Calculated properties

formula	symmetry	case	method	remark	result
ZnO	P63mc	interstitial Cu at the threading edge (a-type) dislocation, Burgers vector 1/3⟨11-20⟩, line along [0001], glide plane (1-100), core structure: 8 ring, one defect per 10.4 Å of line	r2SCAN	-	distance from Cu to its nearest atom (in the bulk, charge +1) 1.80 Å; Löwdin charge of Cu (in the bulk, charge +1) 0.62 e
rearranged form of amorphous HfO2 with F, then modified (O replaced by 2 F: 3.3 per nm²)	-	recoil ejection of HfF5 from the surface, kick along the outward normal to the group HfF5 as a whole with ligands that it shared with its neighbours, which has 1 Hf-O, 1 Hf-F and 4 F-Hf bonds to the surface and whose Hf lies 2.21 Å below the highest atom, 1.19 nm² cell at 0 K, one trajectory after a recoil of 15.99 eV	r2SCAN molecular dynamics	may be off, as the trajectory didn't conserve energy well; a learned potential made the glass	force pulling the HfF5 back (at 141.78 fs) 0.97 eV/Å; force pulling the HfF5 back (at 167.52 fs) 0.50 eV/Å; force pulling the HfF5 back (at 194.36 fs) 0.34 eV/Å; force pulling the HfF5 back (at 221.36 fs) 0.42 eV/Å; force pulling the HfF5 back (at 248.36 fs) 0.39 eV/Å; force pulling the HfF5 back (at 274.94 fs) 0.30 eV/Å
(10$\bar{1}$0) face of beta-Si$_3$N$_4$ carrying 4.5 NH$_2$ sites and 4.5 NH sites per nm²	-	band of the Si-C stretch of CH3 bonded to Si (mixed with the rock of CH3 bonded to Si; 3 modes per cell) at the reacting site after the step N-H* + SiMe3(NMe2) → N-SiMe3* + HNMe2, 1.3 nm² cell	HSE06-D3(BJ)	not checked against measurements; the product may have lower forms	infrared intensity (per cell, field normal to the surface) 7.1 km/mol
amorphous form of Ga$_2$O$_3$	-	O atom (bonded to 3 Ga; 3.40 Å from the defect) at an O vacancy (charge 0; the missing O was bonded to 2 Ga; nearest metals Ga at 1.4 Å, Ga at 1.6 Å, Ga at 2.7 Å, Ga at 3.6 Å and Ga at 3.6 Å)	r2SCAN	not checked against measurements; a learned potential made the glass; with the core hole its sign may differ	initial-state O 1s binding-energy shift (relative to its element's mean in the defect-free film) 0.95 eV; initial-state O 1s binding-energy shift (relative to the same atom without the defect) 0.04 eV
Cu (copper)	Fm$\bar{3}$m, cubic	randomly distributed In_Cu substitutional defects, 5.8 per 100 lattice sites	PBEsol	-	density 9.32 g/cm³; volume change from the perfect crystal with as many sites (uncertain by 0.5 points or more) 5.2 %
unsupported 5-cation-layer ZrO$_2$ (111) slab cleaved from the centrosymmetric orthorhombic Pbcn phase	-	indexed on a 5.0 × 5.6 × 5.2 Å cell, with 2 × (O replaced by NH) on each face per 48 Å² cell	r2SCAN+rVV10	not checked against measurements; the Pbcn crystal isn't quite a minimum; it may have no barrier to the lower form; only metastable	surface stress along the cell's 7.22 Å edge (positive if tensile) 1.65 N/m; surface stress perpendicular to the cell's 7.22 Å edge (positive if tensile) 1.85 N/m; magnitude of the shear surface stress along the cell's 7.22 Å edge 0.24 N/m
clean TiN(100) surface	-	surface Ti atom (bonded to H and 5 N, and to B of the adsorbate; 0.1 Å below the adsorbate-free surface's top heavy atom; one of 2 alike) beside intact adsorbed BH3, coverage 0.86 per nm²	r2SCAN+rVV10	-	bond length Ti-H 2.02 Å; shortest bond length Ti-N 2.04 Å; longest bond length Ti-N 2.18 Å; bond length Ti-B (to the adsorbate) 2.51 Å
Bi_4/(2×1)-O/Mo(110) (θ_O = 0.5 ML, O at 3-fold hollow sites)	-	unreacted with the surface	r2SCAN+rVV10	this method missed its lab check; a larger cell may hold a lower, longer shape; the flat form isn't level	energy of the heaped or upright form less the flat-lying form 0.93 eV
hydroxylated (101) face of α-cristobalite SiO$_2$ with 4.9 OH nm⁻² present as single silanols	-	band of the antisymmetric C-H stretch of CH3 bonded to C (2 modes per cell) at the reacting site after the step O-H* + SiMe3(OEt) → O-SiMe2(OEt)* + CH4, 1.6 nm² cell	r2SCAN+rVV10	not checked against measurements; the product may have lower forms	infrared intensity (per cell, field normal to the surface) 12 km/mol
a-GaZnO (Ga:Zn = 5:1)	-	Zn atom (neighbours O at 1.90, 1.93, 1.95 and 2.36 Å; H at 1.74 Å; nearest metal Ga at 2.96 Å; 1.74 Å from the defect) at an O vacancy holding two H (charge +1; as two H on metals; the missing O was bonded to 2 Ga and 1 Zn; nearest metals Ga at 1.8 Å, Ga at 2.2 Å, Zn at 2.3 Å, Ga at 2.9 Å and Ga at 3.2 Å)	HSE06 on r2SCAN geometries	a learned potential made the glass; the structure isn't a minimum in HSE06; the isotropic part lacks core polarization; this form is never the stable one in HSE06	isotropic ⁶⁷Zn hyperfine coupling -34.9 MHz; principal ⁶⁷Zn hyperfine value (smallest in size) -10.1 MHz; principal ⁶⁷Zn hyperfine value (middle in size) -45.2 MHz; principal ⁶⁷Zn hyperfine value (largest in size) -49.4 MHz
otherwise clean InP(111)A-2×2	-	reaction AsH3(g) + Cl* → AsH2* + HCl(g) (exchange with a surface group; the molecule's H atom bonds to the surface group's Cl atom, and the rest of the molecule stays on the surface) at a surface In atom, a neighbouring P bears H, 1.80 nm² cell	transition-state theory on ωB97M-V//r2SCAN+rVV10	not checked against measurements; the barrier may be largely the molecule's release from another site; the products lie above the transition state; the saddle may be that of another motion	log10 of the rate of crossing the barrier in s⁻¹ (from the gas at 1 Torr, per free site, 400 °C) -1.8; log10 of the rate of crossing the barrier in s⁻¹ (from the gas at 1 Torr, per free site, 550 °C) -0.9; log10 of the rate of crossing the barrier in s⁻¹ (from the gas at 1 Torr, per free site, 700 °C) -0.2; log10 of the rate constant of crossing the barrier in s⁻¹ (from the adsorbed state, 400 °C) 4.4; log10 of the rate constant of crossing the barrier in s⁻¹ (from the adsorbed state, 550 °C) 5.9; log10 of the rate constant of crossing the barrier in s⁻¹ (from the adsorbed state, 700 °C) 7.0
cubic indium sesquioxide	-	Be incorporated on the In sublattice (Be$_\text{In}$), charge 0, spin 1/2, on the In site with 6 O at a mean 2.19 Å, about C1 symmetry, nucleus: In with 6 O at 2.14 to 2.28 Å, 2.25 Å from the atom with the most spin	HSE06	a lower, rearranged state exists; the isotropic part lacks core polarization	isotropic ¹¹⁵In hyperfine coupling a -70.5 MHz; axial ¹¹⁵In hyperfine coupling b (A∥ = a + 2b) -1.98 MHz
4H-SiC	P63mc	S on C's site next to vanadium (V, which isn't a vacancy) on Si's site, 4H polytype, charge +2, spin 1/2, on the quasi-cubic site of C and the quasi-cubic site of Si, about Cs symmetry, nucleus: Si with 4 C at 1.86 to 1.93 Å, 2.67 Å from the atom with the most spin, mean of 2 alike	HSE06	the isotropic part lacks core polarization	principal ²⁹Si hyperfine value (smallest in size) -27.3 MHz; principal ²⁹Si hyperfine value (middle in size) -28.4 MHz; principal ²⁹Si hyperfine value (largest in size) -31.8 MHz
clean Ge(100)-p(2×2) with buckled dimers	-	C atom (bonded to O and Co; one of 5 alike) of intact adsorbed dicobalt hexacarbonyl tert-butylacetylene, coverage 0.78 per nm²	r2SCAN ΔSCF on r2SCAN+rVV10 geometries	not checked against measurements; partly dissociated, with a bond stretched by over 18%; less sure, as electrons probably drifted into a level that the hole pulls down	core-level C 1s binding-energy shift (relative to C bonded to O and Co in gaseous CCTBA, a mean over 6 such atoms) -1.25 eV; final-state (screening) part of the C 1s shift (relative to C bonded to O and Co in gaseous CCTBA, a mean over 6 such atoms) -1.52 eV
zinc blende AlN doped with 4.17% Nd on the cation sites	-	stress-free, one quasi-random Al46Nd2N48 cell	HSE06 on r2SCAN+rVV10 geometries	not checked against measurements; 4f levels left out	highest filled level relative to the wurtzite phase's (aligned at the anions) 0.04 eV; lowest empty level relative to the wurtzite phase's (aligned at the anions) -0.89 eV
amorphous In-Ga-Zn oxide (In:Ga:Zn = 2:1:2)	-	O atom (bonded to 1 In, 1 Ga and 1 Zn; 3.51 Å from the defect) at an O vacancy (charge 0; the missing O was bonded to 1 Ga and 3 Zn; nearest metals Zn at 1.2 Å, Ga at 1.9 Å, Zn at 2.3 Å, Zn at 2.6 Å and Zn at 3.6 Å)	LAK on r2SCAN geometries	such values missed their lab check; a learned potential made the glass	quadrupole coupling C_Q of ¹⁷O 5.01 MHz
C on O's site with added H near the interface of amorphous Al2O3 on bixbyite In2O3(001)	-	6.2 Å into the bixbyite In2O3 from interface 1	HISS	one site in one model; the passivant doesn't stay bonded at the defect; includes a wider rearrangement of the stack; an unsure charge correction; its depth differs with its charge; the same calculation in HSE06 missed its lab check	transition level above valence band of bixbyite In2O3 (+7/+5) 2.51 eV; transition level above valence band of bixbyite In2O3 (+5/+3) 2.57 eV
bare Ir(111)	-	band of the C-O stretch of CO bonded to three Ir (one mode per cell) at the reacting site after the step CoCp(CO)2 → Co(C5H5)(CO)* + CO*, 1.0 nm² cell	r2SCAN+rVV10	such values missed their lab check in r2SCAN+rVV10; the product may have lower forms	harmonic wavenumber 1726 cm-1; harmonic wavenumber with D in place of H 1726 cm-1
solid Fe(C13H21)(P5) (C13H21 has SMILES CC(C)(C)c1cc[c-](C(C)(C)C)c1)	-	molecular crystal, space group Pca21, 4 formula units per primitive cell, an ordered model of a disordered crystal	rev-vdW-DF2	-	mean Fe-P bond length 2.371 Å; mean Fe-C bond length 2.093 Å; shortest intermolecular P-P contact 3.60 Å; shortest intermolecular P-H contact 2.94 Å; shortest intermolecular C-H contact 2.86 Å
anatase-phase TiO$_2$ in which 1 Al and 1 V replace Ti atoms in a cell of 16 formula units	-	lowest arrangement found, stress-free, space group Pm	r2SCAN+rVV10	not checked against measurements	mean bond length of Ti 1.941 Å; shortest bond of Ti 1.831 Å; effective coordination number of Ti 5.9; largest displacement of Ti from its ideal site 0.14 Å; mean bond length of Al 1.909 Å; shortest bond of Al 1.878 Å
cyclo[CCH$_2$CH$_2$CHCCH$_2$CHCH](ads) + O(ads) → cyclo[CCH$_2$CHCHCCH$_2$CHCH](ads) + OH(ads) on Rh(100)	-	-	harmonic transition-state theory on r2SCAN+rVV10//rev-vdW-DF2	the same calculation in rev-vdW-DF2 missed its lab check on barriers	log10 of the forward rate constant in s⁻¹ (200 °C, per site at unit coverages) 0.5; log10 of the forward rate constant in s⁻¹ (300 °C, per site at unit coverages) 2.6; log10 of the forward rate constant in s⁻¹ (400 °C, per site at unit coverages) 4.1; log10 of the backward rate constant in s⁻¹ (300 °C, per site at unit coverages) 0.7
an adlayer of Me-amd on Al/Cu-terminated θ-CuAl2(101)	-	1.41 nm² cell, Me-amd: N,N'-dimethylacetamidinate	rev-vdW-DF2	the surface itself rearranges; at best metastable in rev-vdW-DF2	work function (3.6 per nm²) 1.96 eV; mean Bader charge per adsorbate (3.6 per nm²) -0.95 e
IrO2	P42/mnm	Na on Ir's site, rich limits set by the pure elements or spontaneous vacancies, ignoring other compounds	optB86b-vdW on r2SCAN geometries	not checked against measurements	solution energy (Ir-rich, Na from bulk Na) -0.30 eV; solution energy (O-rich, Na from bulk Na) -3.14 eV
HfZrO$_4$ (HZO)	Cmmm, orthorhombic	Ce incorporated on the Hf sublattice (Ce$_\text{Hf}$)	HSE06	less sure for a partly filled d or f shell; the host's gap may be too narrow; not checked against measurements	transition level above valence band (0/-1) 3.35 eV; transition level below conduction band (0/-1) 2.01 eV
MgO	Fm-3m	B on Mg's site next to Na on Mg's site, charge 0, atom: O with 1 B at 1.40 Å, 3 Mg at 2.14 to 2.25 Å and 1 Na at 2.24 Å, 1.4 Å from the defect	r2SCAN ΔSCF	such values missed their lab check	core-level O 1s binding-energy shift (relative to the perfect crystal) 1.63 eV; initial-state part of the O 1s shift (relative to the perfect crystal) 1.43 eV; final-state (screening) part of the O 1s shift (relative to the perfect crystal) 0.20 eV
pristine Ru(0001)	-	band of the antisymmetric N-C stretch of CH3 bonded to N (mixed with the rock of CH3 bonded to N; the 3rd highest in wavenumber of 3 such; 2 modes per cell) at the reacting site after the step Ti(NMe2)4 → Ti(NMe2)3* + NMe2*, 1.0 nm² cell	PBEsol	the product may have lower forms	mean length of the stretching bonds 1.456 Å
a-InZnO (In:Zn = 1:1)	-	In atom (neighbours O at 2.12, 2.17, 2.19, 2.20, 2.22 and 2.36 Å; nearest metal Zn at 3.02 Å), defect-free, quenched sample 6	r2SCAN ΔSCF	not checked against measurements; a learned potential made the glass	core-level In 3d binding-energy shift (relative to its element's mean in the defect-free film) -0.07 eV
lone niobium atom on a free-standing one-layer h-BN membrane with a 21.8° pentagon/heptagon tilt grain boundary of the N-N bonded type	-	at the transition state for passing through	r2SCAN+rVV10	the highest hop lies on one face, not in the crossing	height above the sheet's mid-plane 2.33 Å; Bader charge of Nb 0.32 e; Hirshfeld moment of Nb 4.13 μB; net spin moment 5 μB; shortest Nb-N distance 2.23 Å; deformation energy of the sheet 0.90 eV
InGaZnO$_4$:P (R3m, 11.1% substitution on the Ga site, [P] = 1.4×10²¹ cm⁻³)	-	crystal with Ga and Zn in separate layers, periodic array of neutral dopants, at the undoped r2SCAN lattice, site symmetry m, no spin-orbit coupling	LAK on r2SCAN geometries	the same calculation in HSE06 missed its lab check; another form is close in energy, and other methods may prefer it	calculated change in the band gap on doping (between the host-like band edges) -0.069 eV
the reaction cyclo[CH(SiI3)CHCHCHCH]* → (Cp)* + SiI3* on Mo/Si-terminated tetragonal MoSi2(110)	-	-	RPBE//rev-vdW-DF2	not checked against measurements	reaction energy (each species adsorbed separately) -0.41 eV
amorphous In-Ga oxide (In:Ga = 1:2)	-	O atom (bonded to 1 In and 3 Ga; 3.56 Å from the defect) at an O vacancy holding one H (charge -1; as H on metal; the missing O was bonded to 1 In and 2 Ga; nearest metals Ga at 1.7 Å, Ga at 1.9 Å, In at 2.2 Å, In at 3.2 Å and Ga at 3.5 Å)	r2SCAN	such values missed their lab check; a learned potential made the glass; the structure isn't a minimum in HSE06; metals trap two of the electrons, and in HSE06 such forms are almost never as stable as charge +1	quadrupole coupling C_Q of ¹⁷O 4.15 MHz; field-gradient asymmetry η 0.49
wurtzite GaN	P63mc	Fe on Ga's site next to interstitial H, net spin 5 μB at charge +1 and 4 μB at charge 0, in a metastable form at charge 0	HSE06	a lower electronic state was found; such energies were too low in their lab check	vertical emission energy if radiative (electron capture at charge +1) 0.74 eV; vertical photoionization energy (electron release from charge 0) 2.40 eV; vertical emission energy if radiative (hole capture at charge 0) 0.81 eV; vertical photoionization energy (hole release from charge +1) 2.48 eV